First-principles data

crystal & symmetry & functional & E$_f$ [eV atom⁻¹] \\
\hline
monoclinic CsTi(C$_2$O$_4$)$_2$·5H$_2$O & P2$_1$/m & r²SCAN+U+rVV10 & -1.42 \\
monoclinic Sr$_2$C$_2$At & C2/c & r²SCAN+rVV10 & -0.64 \\
orthorhombic Eu$_2$Pb & Pnma & r2SCAN meta-GGA & -0.69 \\
monoclinic C$_{10}$H$_{20}$F$_2$N$_2$O$_2$Si$_2$ & P2$_1$/c & r²SCAN+rVV10 & -0.48 \\
monoclinic strontium tin oxide & C2/m & r2SCAN meta-GGA & -2.36 \\
monoclinic C$_7$H$_8$N$_2$S & P2$_1$/c & r²SCAN+rVV10 & -0.01 \\
rhombohedral NiMnSe$_3$ & R$\bar{3}$ & r2SCAN meta-GGA & -0.49 \\
trigonal TiRu$_3$Be$_8$ & P3m1 & r2SCAN meta-GGA & -0.46 \\
trigonal MgPdInSn & P3m1 & r2SCAN meta-GGA & -0.37 \\
Ti3OCl7 & Cm & r²SCAN+U+rVV10 & -2.06 \\
hexagonal YPtSn & P$\bar{6}$2m & r2SCAN meta-GGA & -1.18 \\
monoclinic Rb$_2$InSb$_2$ & C2/m & r²SCAN+rVV10 & -0.49 \\
orthorhombic K$_2$TlCuBr$_4$ & Cmcm & r²SCAN+rVV10 & -1.27 \\
rhombohedral Rb$_4$Pu$_3$ZrS$_8$ & R$\bar{3}$m & r²SCAN+rVV10 & -1.89 \\
monoclinic BiIn$_3$Br$_6$ & P2$_1$/c & r²SCAN+rVV10 & -0.76 \\
monoclinic Rb$_2$KRuF$_6$ & C2/m & r2SCAN meta-GGA & -2.63 \\
rhombohedral Tl$_2$MgHgI$_6$ & R3 & r²SCAN+rVV10 & -0.68 \\
FeCo2Ga3 & P4/mmm & r2SCAN meta-GGA & -0.12 \\
rhombohedral BaCa(SeO$_4$)$_2$ & R$\bar{3}$ & r2SCAN meta-GGA & -1.81 \\
tetragonal Sc$_5$Rh$_4$Pt & P4/mmm & r2SCAN meta-GGA & -1.11 \\
monoclinic GdIrBr$_6$ & C2 & r²SCAN+rVV10 & -1.20 \\
monoclinic Ac$_3$Al$_2$TiO$_9$ & C2/m & r²SCAN+U & -3.64 \\
Pd8GaSn2 & Immm & r2SCAN meta-GGA & -0.47 \\
Li3Cd2AuO6 & C2/m & r2SCAN meta-GGA & -1.25 \\
orthorhombic Fe$_9$Ti$_3$O$_{16}$ & Pnnm & r²SCAN+U & -2.10 \\
BiCu2Cl6 & C2 & r²SCAN+U+rVV10 & -0.86 \\
monoclinic Mg$_5$Sn$_6$ & C2/m & r2SCAN meta-GGA & -0.04 \\
monoclinic Cs$_2$NpB$_2$O$_7$ & C2/c & r2SCAN meta-GGA & -2.71 \\
FeHfF6 & Immm & r²SCAN+U & -3.49 \\
monoclinic Ba4BiAsI2 & P2/m & r²SCAN+rVV10 & -1.66 \\
cubic Sc$_2$CoZn & Fm$\bar{3}$m & r2SCAN meta-GGA & -0.33 \\
rhombohedral Ba$_2$Mg$_{12}$Ag$_5$ & R$\bar{3}$m & r2SCAN meta-GGA & -0.13 \\